Simulation summary

According to r2SCAN meta-GGA, InAgBaF₆ (P312, no. 149) has an average atomic basin volume of silver from Bader analysis of 20.7 Å³, an average atomic basin volume of barium from Bader analysis of 27.0 Å³, an average atomic basin volume of indium from Bader analysis of 11.1 Å³ and an average atomic basin volume of fluorine from Bader analysis of 17.2 Å³.

According to r2SCAN+rVV10, Ge₂SiF₈ (C2/m, no. 12) has an average atomic basin volume of germanium from Bader analysis of 17.1 Å³, an average atomic basin volume of silicon from Bader analysis of 2.3 Å³ and an average atomic basin volume of fluorine from Bader analysis of 14.1 Å³.

According to r2SCAN meta-GGA, Sn₂Eu₂O₇ (Fd3̄m, no. 227) has an average atomic basin volume of europium from Bader analysis of 15.1 Å³, an average atomic basin volume of tin from Bader analysis of 10.0 Å³ and an average atomic basin volume of oxygen from Bader analysis of 13.5 Å³.

According to r2SCAN+rVV10, Bi₄PtRhBa₂ (Amm2, no. 38) has an average atomic basin volume of barium from Bader analysis of 28.7 Å³, an average atomic basin volume of rhodium from Bader analysis of 23.4 Å³, an average atomic basin volume of platinum from Bader analysis of 27.1 Å³ and an average atomic basin volume of bismuth from Bader analysis of 33.0 Å³.

According to r2SCAN meta-GGA, Ga₄CoSc (Cmcm, no. 63) has an average atomic basin volume of scandium from Bader analysis of 11.8 Å³, an average atomic basin volume of cobalt from Bader analysis of 14.3 Å³ and an average atomic basin volume of gallium from Bader analysis of 17.0 Å³.

According to r2SCAN meta-GGA, CaB₁₂C₂ (Imma, no. 74) has an average atomic basin volume of calcium from Bader analysis of 10.5 Å³, an average atomic basin volume of boron from Bader analysis of 6.5 Å³ and an average atomic basin volume of carbon from Bader analysis of 11.9 Å³.

According to r2SCAN meta-GGA, Zn₂PdTi₃ (P4mm, no. 99) has an average atomic basin volume of titanium from Bader analysis of 12.7 Å³, an average atomic basin volume of palladium from Bader analysis of 19.4 Å³ and an average atomic basin volume of zinc from Bader analysis of 17.2 Å³.

At the r2SCAN meta-GGA level, Pd₁₄NiFe (Amm2, no. 38) shows an average atomic basin volume of iron from Bader analysis of 10.7 Å³, an average atomic basin volume of nickel from Bader analysis of 11.4 Å³ and an average atomic basin volume of palladium from Bader analysis of 15.2 Å³.

At the r2SCAN meta-GGA level, BeLa₂SrO₅ (Pna2₁, no. 33) shows an average atomic basin volume of strontium from Bader analysis of 15.1 Å³, an average atomic basin volume of lanthanum from Bader analysis of 17.6 Å³, an average atomic basin volume of beryllium from Bader analysis of 1.3 Å³ and an average atomic basin volume of oxygen from Bader analysis of 13.6 Å³.

At the r2SCAN meta-GGA level, RhB (P6₃/mmc, no. 194) shows an average atomic basin volume of rhodium from Bader analysis of 13.6 Å³ and an average atomic basin volume of boron from Bader analysis of 6.6 Å³.

According to r2SCAN meta-GGA, La4In2O (I4/mmm) has an average atomic basin volume of lanthanum from Bader analysis of 26.6 Å³, an average atomic basin volume of indium from Bader analysis of 45.7 Å³ and an average atomic basin volume of oxygen from Bader analysis of 14.1 Å³.

According to r2SCAN meta-GGA, Zr₂OS₃ (C2/m, no. 12) has an average atomic basin volume of zirconium from Bader analysis of 11.8 Å³, an average atomic basin volume of oxygen from Bader analysis of 12.8 Å³ and an average atomic basin volume of sulfur from Bader analysis of 25.7 Å³.

At the r2SCAN meta-GGA level, ordered PtGe₀.₅Si₀.₅ (P2₁/m, no. 11) shows an average atomic basin volume of platinum from Bader analysis of 19.5 Å³, an average atomic basin volume of germanium from Bader analysis of 13.8 Å³ and an average atomic basin volume of silicon from Bader analysis of 10.2 Å³.

According to r2SCAN meta-GGA, LiC₂O₂ (C2/m, no. 12) has an average atomic basin volume of lithium from Bader analysis of 3.2 Å³, an average atomic basin volume of carbon from Bader analysis of 7.0 Å³ and an average atomic basin volume of oxygen from Bader analysis of 18.8 Å³.

At the r2SCAN meta-GGA level, Zn₅MnHf₆ (Immm, no. 71) shows an average atomic basin volume of hafnium from Bader analysis of 16.0 Å³, an average atomic basin volume of manganese from Bader analysis of 19.3 Å³ and an average atomic basin volume of zinc from Bader analysis of 18.5 Å³.

According to r2SCAN meta-GGA, VUC₂ (Pnma, no. 62) has an average atomic basin volume of uranium from Bader analysis of 15.9 Å³, an average atomic basin volume of vanadium from Bader analysis of 8.8 Å³ and an average atomic basin volume of carbon from Bader analysis of 11.4 Å³.

According to r2SCAN meta-GGA, AlFe₄Ge (C2/m, no. 12) has an average atomic basin volume of iron from Bader analysis of 12.7 Å³, an average atomic basin volume of aluminum from Bader analysis of 7.4 Å³ and an average atomic basin volume of germanium from Bader analysis of 16.3 Å³.

At the r2SCAN+U level, CuZnPtO4 (Imma) shows an average atomic basin volume of copper from Bader analysis of 9.1 Å³, an average atomic basin volume of zinc from Bader analysis of 10.9 Å³, an average atomic basin volume of platinum from Bader analysis of 12.2 Å³ and an average atomic basin volume of oxygen from Bader analysis of 11.4 Å³.

At the r2SCAN meta-GGA level, Mn₆Si₅ (Ibam, no. 72) shows an average atomic basin volume of manganese from Bader analysis of 10.8 Å³ and an average atomic basin volume of silicon from Bader analysis of 14.1 Å³.

At the r2SCAN meta-GGA level, Sc4As2PS (P2/m) shows an average atomic basin volume of scandium from Bader analysis of 10.8 Å³, an average atomic basin volume of arsenic from Bader analysis of 29.0 Å³, an average atomic basin volume of phosphorus from Bader analysis of 27.8 Å³ and an average atomic basin volume of sulfur from Bader analysis of 25.9 Å³.

At the r2SCAN meta-GGA level, Mg₂ScY (Fm3̄m, no. 225) shows an average atomic basin volume of yttrium from Bader analysis of 23.1 Å³, an average atomic basin volume of scandium from Bader analysis of 19.2 Å³ and an average atomic basin volume of magnesium from Bader analysis of 29.7 Å³.

According to r2SCAN+rVV10, 2H-WS₂ (P6₃/mmc, no. 194) has an average atomic basin volume of tungsten from Bader analysis of 12.7 Å³ and an average atomic basin volume of sulfur from Bader analysis of 20.8 Å³.

At the r2SCAN+U level, SrNpVO6 (P312) shows an average atomic basin volume of strontium from Bader analysis of 17.8 Å³, an average atomic basin volume of neptunium from Bader analysis of 14.4 Å³, an average atomic basin volume of vanadium from Bader analysis of 6.9 Å³ and an average atomic basin volume of oxygen from Bader analysis of 15.4 Å³.

According to r2SCAN meta-GGA, Ga₂RhMn (P4/mmm, no. 123) has an average atomic basin volume of manganese from Bader analysis of 12.8 Å³, an average atomic basin volume of rhodium from Bader analysis of 16.3 Å³ and an average atomic basin volume of gallium from Bader analysis of 13.0 Å³.